According to vdW-DF-cx, a sheet of WTe2 (P-6m2) (3 layers) (remark: doubtful) has a hole effective mass (harmonic mean over directions) of 0.435 m₀.

According to hybrid DFT (HSE06), Fr2NiHF3 (#42) (remark: doubtful) has a hole effective mass (harmonic mean over directions) of 7.332 m₀.